Simulation summary

Tl4Os7ThPr22 [P6_3mc] by r²SCAN → resistivity times mean free path 71.8 10⁻¹⁶ Ω m², resistivity times mean free path, along the best axis 54.1 10⁻¹⁶ Ω m², resistivity times mean free path, along the worst axis 85.9 10⁻¹⁶ Ω m², spin polarisation of the current, negative for the minority spin 0.00 %
Mg5Bi4Y15AsSe15 [P4/mmm] by r2SCAN+rVV10 → resistivity times mean free path 22.5 10⁻¹⁶ Ω m², resistivity times mean free path, along the best axis 18.0 10⁻¹⁶ Ω m², resistivity times mean free path, along the worst axis 44.6 10⁻¹⁶ Ω m², spin polarisation of the current, negative for the minority spin 0.00 %
Ni15Sm6As10 [P6_3/m] by r2SCAN+rVV10 → resistivity times mean free path 27.7 10⁻¹⁶ Ω m², resistivity times mean free path, along the best axis 13.9 10⁻¹⁶ Ω m², resistivity times mean free path, along the worst axis 55.2 10⁻¹⁶ Ω m², spin polarisation of the current, negative for the minority spin 0.00 %, ratio of the highest to the middle plasma frequency 2.3
Au9PtY4Ca [I4mm] by r²SCAN → resistivity times mean free path 18.2 10⁻¹⁶ Ω m², resistivity times mean free path, along the best axis 16.7 10⁻¹⁶ Ω m², resistivity times mean free path, along the worst axis 22.2 10⁻¹⁶ Ω m², spin polarisation of the current, negative for the minority spin 0.00 %
Ti8O5N3F8 [P4/mmm] by r²SCAN → resistivity times mean free path 20.1 10⁻¹⁶ Ω m², resistivity times mean free path, along the best axis 17.1 10⁻¹⁶ Ω m², resistivity times mean free path, along the worst axis 30.6 10⁻¹⁶ Ω m², spin polarisation of the current, negative for the minority spin 0.00 %
PtTe6 [R-3] by r2SCAN+rVV10 → resistivity times mean free path 14.4 10⁻¹⁶ Ω m², resistivity times mean free path, along the best axis 14.0 10⁻¹⁶ Ω m², resistivity times mean free path, along the worst axis 14.6 10⁻¹⁶ Ω m², spin polarisation of the current, negative for the minority spin 0.00 %
Sc4Lu2SiS5 [C2/m] by r²SCAN → resistivity times mean free path 15.3 10⁻¹⁶ Ω m², resistivity times mean free path, along the best axis 13.7 10⁻¹⁶ Ω m², resistivity times mean free path, along the worst axis 16.9 10⁻¹⁶ Ω m², spin polarisation of the current, negative for the minority spin 0.00 %
LaCaNa6Te2 [P4/nmm] by r²SCAN → resistivity times mean free path 36.6 10⁻¹⁶ Ω m², resistivity times mean free path, along the best axis 26.8 10⁻¹⁶ Ω m², resistivity times mean free path, along the worst axis 135.9 10⁻¹⁶ Ω m², spin polarisation of the current, negative for the minority spin 0.00 %
Al3TiHf4C7 [P3m1] by r²SCAN → resistivity times mean free path 44.1 10⁻¹⁶ Ω m², resistivity times mean free path, along the best axis 29.8 10⁻¹⁶ Ω m², spin polarisation of the current, negative for the minority spin 0.00 %
Pb5InTe4 [I4/mmm] by PBEsol → resistivity times mean free path 23.6 10⁻¹⁶ Ω m², resistivity times mean free path, along the best axis 16.1 10⁻¹⁶ Ω m², resistivity times mean free path, along the worst axis 30.9 10⁻¹⁶ Ω m², spin polarisation of the current, negative for the minority spin 0.00 %
VO2 [P4_2nm] by r²SCAN → resistivity times mean free path 19.3 10⁻¹⁶ Ω m², resistivity times mean free path, along the best axis 17.5 10⁻¹⁶ Ω m², resistivity times mean free path, along the worst axis 24.2 10⁻¹⁶ Ω m², spin polarisation of the current, negative for the minority spin 100 %
Ag4Pt3IrAs [Amm2] by r2SCAN+rVV10 → resistivity times mean free path 12.8 10⁻¹⁶ Ω m², resistivity times mean free path, along the best axis 11.5 10⁻¹⁶ Ω m², resistivity times mean free path, along the worst axis 15.0 10⁻¹⁶ Ω m², spin polarisation of the current, negative for the minority spin 0.00 %
Al3ZrHf4C7 [P6_3/mmc] by r²SCAN → resistivity times mean free path 45.0 10⁻¹⁶ Ω m², resistivity times mean free path, along the best axis 30.1 10⁻¹⁶ Ω m², spin polarisation of the current, negative for the minority spin 0.00 %
BiLa2O2 [I4/mmm] by r²SCAN → resistivity times mean free path 28.7 10⁻¹⁶ Ω m², resistivity times mean free path, along the best axis 19.1 10⁻¹⁶ Ω m², spin polarisation of the current, negative for the minority spin 0.00 %
Ta12C7N [P1] by r²SCAN → resistivity times mean free path 16.9 10⁻¹⁶ Ω m², resistivity times mean free path, along the best axis 11.8 10⁻¹⁶ Ω m², resistivity times mean free path, along the worst axis 22.0 10⁻¹⁶ Ω m², spin polarisation of the current, negative for the minority spin 0.00 %
AlFe5S8 [P3m1] by r²SCAN → resistivity times mean free path 50.5 10⁻¹⁶ Ω m², resistivity times mean free path, along the best axis 33.7 10⁻¹⁶ Ω m², spin polarisation of the current, negative for the minority spin 0.00 %
In8Sn2O15 [C2/c] by r²SCAN → resistivity times mean free path 40.9 10⁻¹⁶ Ω m², resistivity times mean free path, along the best axis 35.7 10⁻¹⁶ Ω m², resistivity times mean free path, along the worst axis 53.7 10⁻¹⁶ Ω m², spin polarisation of the current, negative for the minority spin 0.00 %
Ti2W3Mo5Re4 [P4/mmm] by PBEsol → resistivity times mean free path 11.0 10⁻¹⁶ Ω m², resistivity times mean free path, along the best axis 9.7 10⁻¹⁶ Ω m², resistivity times mean free path, along the worst axis 14.8 10⁻¹⁶ Ω m², spin polarisation of the current, negative for the minority spin 0.00 %
Ga6ON5 [P3m1] by r²SCAN → resistivity times mean free path 45.1 10⁻¹⁶ Ω m², resistivity times mean free path, along the best axis 32.7 10⁻¹⁶ Ω m², resistivity times mean free path, along the worst axis 188.9 10⁻¹⁶ Ω m², spin polarisation of the current, negative for the minority spin 0.00 %
Al2PdMn2B2 [Cmmm] by r²SCAN → resistivity times mean free path 16.1 10⁻¹⁶ Ω m², resistivity times mean free path, along the best axis 11.3 10⁻¹⁶ Ω m², resistivity times mean free path, along the worst axis 22.1 10⁻¹⁶ Ω m², spin polarisation of the current, negative for the minority spin 0.00 %
AlBe16Pd4Li3 [P-43m] by r²SCAN → resistivity times mean free path 20.1 10⁻¹⁶ Ω m², resistivity times mean free path, along the best axis 20.1 10⁻¹⁶ Ω m², resistivity times mean free path, along the worst axis 20.1 10⁻¹⁶ Ω m², spin polarisation of the current, negative for the minority spin 0.00 %
NbO2 [C2/m] by r²SCAN → resistivity times mean free path 240.8 10⁻¹⁶ Ω m², resistivity times mean free path, along the best axis 182.1 10⁻¹⁶ Ω m², resistivity times mean free path, along the worst axis 447.0 10⁻¹⁶ Ω m², spin polarisation of the current, negative for the minority spin 0.00 %, ratio of the highest to the middle plasma frequency 1.1
La3CCl3 [I4_132] by r²SCAN → resistivity times mean free path 64.1 10⁻¹⁶ Ω m², resistivity times mean free path, along the best axis 64.1 10⁻¹⁶ Ω m², resistivity times mean free path, along the worst axis 64.1 10⁻¹⁶ Ω m², spin polarisation of the current, negative for the minority spin 0.00 %
Sr7Zr4Nb4O24 [R3] by PBEsol → resistivity times mean free path 33.0 10⁻¹⁶ Ω m², resistivity times mean free path, along the best axis 32.1 10⁻¹⁶ Ω m², resistivity times mean free path, along the worst axis 33.5 10⁻¹⁶ Ω m², spin polarisation of the current, negative for the minority spin 0.00 %